First-principles data

TiCo6Al5 (space group Cmmm), neutral Co vacancy (next to 6 Al and 2 Ti), 36-atom cell, from the pure elements; r²SCAN; formation energy: 0.96 eV
I6MnRb2 (space group Fm-3m), neutral missing I atom, 36-atom simulation cell, with respect to the elemental phases; PET-OMat-S (machine-learned potential); formation energy: 0.10 eV
In7As2Sb5 (space group C2/m), neutral Sb-on-As antisite, 42-atom cell, from the pure elements; optPBE-vdW (remark: doubtful: it includes the strain energy of another functional's geometry); formation energy: 0.34 eV
CaLa2Mg (space group P4mm), neutral La antisite on the Ca site, 32-atom simulation cell, with respect to the elemental phases; GGA-PBEsol; formation energy: -0.03 eV
GeSi6C6Sn (space group Cm), neutral C-on-Si antisite (site 1 of 6), 28-atom cell, from the pure elements; r²SCAN; formation energy: 4.91 eV
SrRh6Ge3Si (space group P-6m2), neutral Si interstitial, 33-atom cell, from the pure elements; GGA-PBEsol; formation energy: 2.13 eV
Cr3GaHfSe8 (space group R3m), neutral H interstitial, 26-atom cell, from the pure elements; HSE (remark: doubtful: it includes the strain energy of another functional's geometry); formation energy: 0.98 eV
CNNb2Zr2 (space group P4mm), neutral missing Zr atom (next to 1 N), 24-atom simulation cell, with respect to the elemental phases; BEEF-vdW (remark: doubtful: it includes the strain energy of another functional's geometry); formation energy: 2.81 eV
CdMgTe6Zn4 (space group P1), neutral missing Zn atom (site 4 of 4), 36-atom simulation cell, with respect to the elemental phases; r2SCAN+D3(BJ)-ATM (remark: doubtful: it includes the strain energy of another functional's geometry); formation energy: 2.88 eV
Cd6SSe2Te3 (space group Cm), neutral missing Cd atom (site 6 of 6), 36-atom simulation cell, with respect to the elemental phases; MACE-MPA-0 (machine-learned potential); formation energy: 1.70 eV
Pt5TlP (space group P4/mmm), neutral Tl-on-P antisite, 28-atom cell, from the pure elements; r2SCAN+rVV10 (remark: doubtful: it includes the strain energy of another functional's geometry); formation energy: 3.15 eV
Al4Pt3TiY2 (space group P-4m2), neutral Al antisite on the Pt site (8-fold site), 30-atom simulation cell, with respect to the elemental phases; r2SCAN+SOC (remark: doubtful: it includes the strain energy of another functional's geometry); formation energy: 1.50 eV
CGaTi3 (space group Pm-3m), neutral Ga self-interstitial, 40-atom simulation cell, with respect to the elemental phases; r²SCAN; formation energy: 4.01 eV
V2ReMoS8 (space group Pmm2), neutral H interstitial, 24-atom cell, from the pure elements; r2SCAN+rVV10; formation energy: 0.04 eV
AlCu4Ga3Se8 (space group P1), neutral Al antisite on the Cu site (site 4 of 4), 32-atom simulation cell, with respect to the elemental phases; GGA-PBEsol (remark: doubtful); formation energy: 1.45 eV
AgAl4Cu (space group P3m1), neutral Ag antisite on the Al site (site 4 of 4), 24-atom simulation cell, with respect to the elemental phases; OFR2; formation energy: 0.17 eV